Calculated properties

Crystal & System & Method & Remark & Result \\
\hline
bare Pnma-NiSi(010) (shortest cell edge along b) & Cl atom (bonded to Al, and to Ni of the surface) of intact adsorbed AlCl3, θ = 0.89 nm⁻² & r2SCAN ΔSCF on r2SCAN+rVV10 geometries & not checked against measurements; the thin slab distorts; the surface is metastable, as it has a lower form & Cl 2p3/2 core-electron binding energy shift (ΔCEBE) relative to Cl bound to Al in an isolated AlCl₃ molecule once the adsorbate-free substrate's work function is added -2.72 eV; Cl 2p3/2 CLS in the initial-state approximation, relative to Cl bonded to Al in gas-phase AlCl₃, after addition of the adsorbate-free slab's work function -0.03 eV; Cl 2p3/2 core-level shift minus its initial-state part, both relative to Cl bonded to Al in gas-phase AlCl₃ and with the adsorbate-free surface work function added -2.69 eV \\
Ru(0001), with a quarter layer of O in hcp hollows (2×2) & Cl atom (in Cl3MoO; bonded to Mo) of reacted MoOCl4 (split into Cl3MoO (on O and Ru) and Cl (on Ru)), coverage 0.99 per nm² & PBEsol ΔSCF on r2SCAN+rVV10 geometries & not checked against measurements; other products may be lower & Cl 2p3/2 core-electron binding energy shift (ΔCEBE) relative to Cl bound to Mo in an isolated MoOCl₄ molecule once the adsorbate-free substrate's work function is added -2.91 eV \\
Mo(110) with half a monolayer of O adsorbed at three-fold hollows in a (2×1) pattern & Cl atom (in Cl4Ta; bonded to Ta, and to Mo of the surface) of reacted TaCl5 (split into Cl4Ta (on Mo and O) and Cl (on Mo)), θ = 0.89 nm⁻² & RPBE ΔSCF on r2SCAN+rVV10 geometries & not checked against measurements; other products may be lower & Cl 2p3/2 XPS chemical shift (work function of the adsorbate-free surface added) from the average of the chemically distinct Cl atoms bonded to Ta in gas-phase TaCl₅ -1.98 eV \\
adsorbate-free Cu (111) facet & Cl atom (bonded to Ta, and to Cu of the surface; one of 4 alike) of intact adsorbed TaCl5, θ = 1.14 nm⁻² & r2SCAN ΔSCF on r2SCAN+rVV10 geometries & not checked against measurements & ΔEB(Cl 2p3/2) vs. TaCl₅(g) (Cl bound to Ta, 2.32 Å from its heavy neighbor) after adding the work function Φ of the adsorbate-free surface -1.96 eV; initial-state part of the Cl 2p3/2 shift (relative to Cl bonded to Ta in gaseous TaCl5, 2.32 Å from its heavy neighbour, after adding the adsorbate-free surface's work function) 0.52 eV; final-state (screening) part of the Cl 2p3/2 shift (relative to Cl bonded to Ta in gaseous TaCl5, 2.32 Å from its heavy neighbour, after adding the adsorbate-free surface's work function) -2.48 eV \\
bare amorphous InGaZnO4 & Cl atom (bonded to Hf, and to In of the surface) of intact adsorbed HfCl4, coverage 0.86 per nm² & r2SCAN ΔSCF on r2SCAN+rVV10 geometries & not checked against measurements; one small patch, and a learned potential made the glass & Cl 2p3/2 core-level shift (CLS) from the line of Cl bound to Hf in gas-phase HfCl₄ -1.29 eV; Cl 2p3/2 BE shift, initial-state part (reference: Cl bonded to Hf in gas-phase HfCl₄) 0.07 eV; final-state effect on the Cl 2p3/2 core-electron binding energy shift from Cl bonded to Hf in gaseous HfCl₄ -1.36 eV \\
Si(100)-(2×1) with two F atoms per dimer, one at each end & Cl atom (bonded to Si of the surface) of reacted SiHCl3 (split into Cl2FHSi (with F from the slab, with no bond to the surface) and Cl (on Si)), θ = 0.85 nm⁻² & PBEsol ΔSCF on r2SCAN+rVV10 geometries & not checked against measurements; other products may be lower & Cl 2p3/2 core-level shift (CLS) from the line of Cl bound to Si in gas-phase SiHCl₃ -1.57 eV \\
clean (111) surface of Cu₂O & Cl atom (bonded to Cu of the surface) of reacted HCl (split into Cl (on Cu) and H (on O)), θ = 0.81 nm⁻² & r2SCAN ΔSCF on r2SCAN+rVV10 geometries & not checked against measurements; another termination may be more stable; the surface is metastable, as it has a lower form; includes a rearrangement of the slab; other products may be lower & Cl 2p3/2 core-level shift (CLS) from the line of Cl bound to H in gas-phase HCl -4.33 eV; Cl 2p3/2 BE shift, initial-state part (reference: Cl bonded to H in gas-phase HCl) -1.00 eV; final-state effect on the Cl 2p3/2 core-electron binding energy shift from Cl bonded to H in gaseous HCl -3.33 eV \\
(101) surface of α-cristobalite SiO₂ with a single-silanol density of 4.9 nm⁻² & Cl atom (in Cl3H2HfO3Zr; bonded to Hf; accepting an H bond from O; one of 3 alike) of the adsorbed product of the step Zr-O-H* + HfCl4 → Zr-O-HfCl3* + HCl (earlier: ZrCl4 binds at O-H and loses Cl as HCl, then H2O replaces the grafted group's Cl with OH, releasing HCl (three times)), θ = 0.61 nm⁻² & HSE06 ΔSCF on r2SCAN+rVV10 geometries & not checked against measurements; the product may have lower forms & Cl 2p3/2 core-level shift (CLS) from the line of Cl bound to Hf in gas-phase HfCl₄ -1.41 eV \\
hydroxylated MgO(111) (13.1 bridging OH/nm²) & Cl atom (bonded to Hf; accepting an H bond from O; one of 4 alike) of intact adsorbed HfCl4, θ = 1.09 nm⁻² & HSE06 ΔSCF on r2SCAN+rVV10 geometries & not checked against measurements & Cl 2p3/2 core-level shift (CLS) from the line of Cl bound to Hf in gas-phase HfCl₄ -5.53 eV \\
adsorbate-free Al (111) facet & Cl atom (bonded to Al, and to Al of the surface; one of 2 alike) of intact adsorbed AlCl3, θ = 0.91 nm⁻² & RPBE ΔSCF on r2SCAN+rVV10 geometries & not checked against measurements & Cl 2p3/2 core-electron binding energy shift (ΔCEBE) relative to Cl bound to Al in an isolated AlCl₃ molecule once the adsorbate-free substrate's work function is added -3.18 eV \\
adsorbate-free W (110) facet & Cl atom (bonded to 3 W of the surface; one of 3 alike) of reacted SiCl4 (split into ClSi (on W) and 3 × Cl (on W)), θ = 0.88 nm⁻² & RPBE ΔSCF on r2SCAN+rVV10 geometries & not checked against measurements; other products may be lower & Cl 2p3/2 core-electron binding energy shift (ΔCEBE) relative to Cl bound to Si in an isolated SiCl₄ molecule once the adsorbate-free substrate's work function is added -2.34 eV \\
pristine monoclinic ZrO₂(-111) & Cl atom (in Cl3Hf; bonded to Hf, and to Zr of the surface; Cl-Hf 2.49 Å, Cl-surface Zr 2.81 Å) of the adsorbed product of the step HfCl4 → HfCl3* + Cl*, θ = 0.75 nm⁻² & HSE06 ΔSCF on r2SCAN+rVV10 geometries & not checked against measurements; the product may have lower forms & Cl 2p3/2 core-level shift (CLS) from the line of Cl bound to Hf in gas-phase HfCl₄ -1.89 eV \\
adsorbate-free Ir (111) facet & Cl atom (bonded to Mo, and to Ir of the surface; Cl-Mo 2.72 Å, Cl-surface Ir 2.38 Å) of intact adsorbed MoO2Cl2, θ = 0.98 nm⁻² & PBEsol ΔSCF on r2SCAN+rVV10 geometries & not checked against measurements; partly dissociated, with a bond stretched by over 18%; at best metastable, as a reacted form is lower & Cl 2p3/2 core-electron binding energy shift (ΔCEBE) relative to Cl bound to Mo in an isolated MoO₂Cl₂ molecule once the adsorbate-free substrate's work function is added -3.14 eV \\
clean (10-10) surface of AlN & Cl atom (bonded to Al of the surface) of reacted MoO2Cl2 (split into ClMoO2 (on Al and N) and Cl (on Al)), θ = 1.08 nm⁻² & PBEsol ΔSCF on r2SCAN+rVV10 geometries & not checked against measurements; other products may be lower & Cl 2p3/2 core-level shift (CLS) from the line of Cl bound to Mo in gas-phase MoO₂Cl₂ -3.70 eV \\
a-Si₃N₄ with 4.3 NH₂/nm² and 4.3 NH/nm² & Cl atom (bonded to Hf; one of 4 alike) of intact adsorbed HfCl4, θ = 0.86 nm⁻² & PBEsol ΔSCF on r2SCAN+rVV10 geometries & not checked against measurements; one small patch, and a learned potential made the glass; the surface is metastable, as it has a lower form & Cl 2p3/2 core-level shift (CLS) from the line of Cl bound to Hf in gas-phase HfCl₄ -3.71 eV \\
clean (110) surface of RuAl & Cl atom (bonded to Al, and to Ru of the surface; one of 2 alike) of intact adsorbed AlCl3, θ = 1.00 nm⁻² & RPBE ΔSCF on r2SCAN+rVV10 geometries & not checked against measurements; at best metastable, as a reacted form is lower & Cl 2p3/2 core-electron binding energy shift (ΔCEBE) relative to Cl bound to Al in an isolated AlCl₃ molecule once the adsorbate-free substrate's work function is added -2.87 eV \\
amorphous Al2O3 with 7.2 OH per nm² & Cl atom (bonded to Si; accepting an H bond from O; one of 2 alike) of intact adsorbed Si(nPr)Cl3, coverage 0.90 per nm² & HSE06 ΔSCF on r2SCAN+rVV10 geometries & not checked against measurements; one small patch, and a learned potential made the glass; the surface is metastable, as it has a lower form; at best metastable, as a reacted form is lower; a bond of the surface opens & core-level Cl 2p3/2 binding-energy shift (relative to Cl bonded to Si in gaseous Si(nPr)Cl3) -2.64 eV \\
Si0.5Ge0.5(100)-(2×1), with one H on each dimer atom & Cl atom (in Cl3Ge; bonded to Ge; one of 3 alike) of reacted GeCl4 (split into Cl3Ge (on Ge) and Cl (on Si)), coverage 0.82 per nm² & r2SCAN ΔSCF on r2SCAN+rVV10 geometries & not checked against measurements; one random arrangement of the alloy; other products may be lower & Cl 2p3/2 core-level shift (CLS) from the line of Cl bound to Ge in gas-phase GeCl₄ -2.92 eV; Cl 2p3/2 BE shift, initial-state part (reference: Cl bonded to Ge in gas-phase GeCl₄) -1.18 eV; final-state effect on the Cl 2p3/2 core-electron binding energy shift from Cl bonded to Ge in gaseous GeCl₄ -1.74 eV \\
clean (110) surface of NiAl & Cl atom (bonded to Al of the surface; one of 4 alike) of intact adsorbed SnCl4, θ = 1.08 nm⁻² & r2SCAN ΔSCF on r2SCAN+rVV10 geometries & not checked against measurements; partly dissociated, with a bond stretched by over 18%; at best metastable, as a reacted form is lower & Cl 2p3/2 core-electron binding energy shift (ΔCEBE) relative to Cl bound to Sn in an isolated SnCl₄ molecule once the adsorbate-free substrate's work function is added -3.39 eV; Cl 2p3/2 CLS in the initial-state approximation, relative to Cl bonded to Sn in gas-phase SnCl₄, after addition of the adsorbate-free slab's work function -0.82 eV; Cl 2p3/2 core-level shift minus its initial-state part, both relative to Cl bonded to Sn in gas-phase SnCl₄ and with the adsorbate-free surface work function added -2.57 eV \\
clean (001) face of TiSi₂ in the C54 structure & Cl atom (bonded to Ti of the surface; one of 2 alike) of reacted Cl2 (split into 2 × Cl (on Ti)), θ = 0.64 nm⁻² & PBEsol ΔSCF on r2SCAN+rVV10 geometries & not checked against measurements; the thin slab distorts; the surface is metastable, as it has a lower form; other products may be lower & ΔBE(Cl 2p3/2) relative to Cl-bonded Cl in Cl₂ gas, after adding the adsorbate-free surface work function Φ -5.94 eV \\
hydroxylated monoclinic HfO2(-111), with 2.3 terminal OH and 2.3 bridging OH per nm² & Cl atom (bonded to Hf of the surface; accepting an H bond from O) of reacted Si2Cl6 (split into Cl5Si2 (on Hf and O) and Cl (on Hf)), coverage 0.76 per nm² & PBEsol ΔSCF on r2SCAN+rVV10 geometries & not checked against measurements; other products may be lower & Cl 2p3/2 core-level shift (CLS) from the line of Cl bound to Si in gas-phase Si₂Cl₆ -3.61 eV \\
clean (100) surface of TiN & Cl atom (bonded to Si, and to Ti of the surface; one of 2 alike) of intact adsorbed SiH2Cl2, θ = 0.86 nm⁻² & RPBE ΔSCF on r2SCAN+rVV10 geometries & not checked against measurements; at best metastable, as a reacted form is lower & Cl 2p3/2 core-electron binding energy shift (ΔCEBE) relative to Cl bound to Si in an isolated SiH₂Cl₂ molecule once the adsorbate-free substrate's work function is added -3.93 eV \\
clean Si-Co-Si trilayer-terminated CoSi₂(111) & Cl atom (in Cl3Ti; bonded to Ti, and to Si of the surface; one of 2 alike) of reacted TiCl4 (split into Cl3Ti (on Co and Si) and Cl (on Co and Si)), θ = 0.91 nm⁻² & r2SCAN ΔSCF on r2SCAN+rVV10 geometries & not checked against measurements; other products may be lower & Cl 2p3/2 core-electron binding energy shift (ΔCEBE) relative to Cl bound to Ti in an isolated TiCl₄ molecule once the adsorbate-free substrate's work function is added -2.03 eV; Cl 2p3/2 CLS in the initial-state approximation, relative to Cl bonded to Ti in gas-phase TiCl₄, after addition of the adsorbate-free slab's work function 0.48 eV; Cl 2p3/2 core-level shift minus its initial-state part, both relative to Cl bonded to Ti in gas-phase TiCl₄ and with the adsorbate-free surface work function added -2.51 eV \\
adsorbate-free Rh (111) facet & Cl atom (in BCl2; bonded to B, and to Rh of the surface; one of 2 alike) of reacted BCl3 (split into BCl2 (on Rh) and Cl (on Rh)), θ = 1.01 nm⁻² & PBEsol ΔSCF on r2SCAN+rVV10 geometries & not checked against measurements; other products may be lower & Cl 2p3/2 core-electron binding energy shift (ΔCEBE) relative to Cl bound to B in an isolated BCl₃ molecule once the adsorbate-free substrate's work function is added -2.73 eV \\